First-principles data

According to r²SCAN, a (001) slab of bcc In (7.6 Å film) (remark: doubtful: it includes the strain energy of another functional's geometry) has a γ_surf of 0.38 J m⁻². In the lab, In (I4/mmm) shows a mean surface energy of 0.674 J/m² (high temperature, near melting point). According to GGA-PBEsol, a (0001) slab of Cu3Sn (P63/mmc, No. 194) (6.4 Å film) has a γ_surf of 1.15 J m⁻². According to r2SCAN+D3(BJ), a (001) slab of fcc Sr (18.0 Å film) (remark: doubtful: it includes the strain energy of another functional's geometry) has a γ_surf of 0.40 J m⁻². At the GGA-PBEsol level, the (0001) surface of C40 TaSi2 (P6422) (8.7 Å film) shows a γ_surf of 2.60 J m⁻². At the GGA-PBE level, the (010) surface of ScAlN2 (Pmmn) (4.4 Å film) (remark: doubtful: it includes the strain energy of another functional's geometry) shows a γ_surf of 0.93 J m⁻². At the PET-OMat-S (machine-learned potential) level, a (101) slab of EuCo2Si2 (I4/mmm, No. 139) (10.9 Å film) shows a γ_surf of 1.69 J m⁻². At the MACE-MPA-0 (machine-learned potential) level, a (010) slab of TaW (Cmmm, No. 65) (18.5 Å film) shows a γ_surf of 2.78 J m⁻². At the r²SCAN level, the (001) surface of V4GaS8 (F-43m) (9.7 Å film) (remark: doubtful: it includes the strain energy of another functional's geometry) shows a γ_surf of 0.38 J m⁻². At the PET-OMat-S (machine-learned potential) level, the (11-20) surface of ZrWC2 (P-6m2) (9.3 Å film) shows a γ_surf of 3.00 J m⁻². According to PET-OMat-S (machine-learned potential), a (010) slab of NiGe (Pmmn, No. 59) (8.4 Å film) has a γ_surf of 1.12 J m⁻². According to r²SCAN, the (110) surface of CsCl-type SiRu (Pm-3m) (8.2 Å film) has a γ_surf of 1.73 J m⁻². At the r²SCAN level, a (11-20) slab of GaBN2 (P3m1, No. 156) (7.2 Å film) shows a γ_surf of 0.69 J m⁻². According to PBEsol+D3(BJ), a (110) slab of InGaSe2 (P4/mmm, No. 123) (11.3 Å film) (remark: doubtful: it includes the strain energy of another functional's geometry) has a γ_surf of 0.63 J m⁻². At the LDA level, a (110) slab of B2 TiFe (8.2 Å film) (remark: doubtful: it includes the strain energy of another functional's geometry) shows a γ_surf of 3.00 J m⁻². At the GGA-PBE level, a (100) slab of PtPdGe2 (Pmn21, No. 31) (5.5 Å film) (remark: doubtful: it includes the strain energy of another functional's geometry) shows a γ_surf of 1.24 J m⁻². At the SevenNet-l3i5 (machine-learned potential) level, a (010) slab of HfZrO4 (P21/m, No. 11) (3.6 Å film) shows a γ_surf of 0.81 J m⁻². According to GGA-PBE, the (110) surface of NbP (I41md) (3.5 Å film) (remark: doubtful: it includes the strain energy of another functional's geometry) has a γ_surf of 2.14 J m⁻². According to PET-OMAD-S (machine-learned potential), a (001) slab of MnP-type CrP (11.8 Å film) has a γ_surf of 2.48 J m⁻². According to MACE-MPA-0+D3(BJ) (machine-learned potential), a (0001) slab of alpha-Ga2O3 (R-3c, No. 167) (4.5 Å film) has a γ_surf of 1.47 J m⁻². According to GGA-PBEsol, a (11-20) slab of Sn2GeSeTe2 (P3m1, No. 156) (4.3 Å film) (remark: doubtful: it includes the strain energy of another functional's geometry) has a γ_surf of 0.31 J m⁻². According to PET-OMAD-S (machine-learned potential), a (10-10) slab of TiSiC2 (P63mc, No. 186) (13.8 Å film) has a γ_surf of 1.65 J m⁻². At the r²SCAN level, a (100) slab of TiVO4 (P-421m, No. 113) (6.8 Å film) (remark: doubtful: it includes the strain energy of another functional's geometry) shows a γ_surf of 0.87 J m⁻². According to r²SCAN, a (11-20) slab of wurtzite InSb (6.9 Å film) has a γ_surf of 0.41 J m⁻². At the Vashishta (force field) level, the (001) surface of alpha-cristobalite SiO2 (P41212) (7.1 Å film) shows a γ_surf of 0.32 J m⁻². In the lab, SiO2 (phase not stated) shows a mean surface energy of 0.287 J/m² (surface free energy in vacuo). At the GGA-PBE level, a (11-20) slab of alpha-GeTe (R3m, No. 160) (10.4 Å film) (remark: doubtful: it includes the strain energy of another functional's geometry) shows a γ_surf of 0.35 J m⁻². According to GGA-PBE, the (100) surface of TiBrCl (P4/nmm) (6.9 Å film) has a γ_surf of 0.18 J m⁻². According to PET-OMat-S (machine-learned potential), a (11-20) slab of Sc2TaNbN4 (P-6m2, No. 187) (7.7 Å film) has a γ_surf of 2.60 J m⁻². At the GGA-PBE level, a (100) slab of TaNbN2 (Imm2, No. 44) (8.9 Å film) shows a γ_surf of 2.96 J m⁻². At the GGA-PBE level, the (10-10) surface of NiAs-type PtSb (P63/mmc) (11.0 Å film) shows a γ_surf of 0.56 J m⁻². According to RPBE, a (100) slab of LiBGeO4 (I-4, No. 82) (4.6 Å film) (remark: doubtful: it includes the strain energy of another functional's geometry) has a γ_surf of 0.61 J m⁻². According to r²SCAN, the (001) surface of CoWP (Pnma) (10.0 Å film) (remark: doubtful: it includes the strain energy of another functional's geometry) has a γ_surf of 2.53 J m⁻². At the GGA-PBE level, the (001) surface of Ir2Al9 (P21/c) (13.1 Å film) shows a γ_surf of 1.64 J m⁻².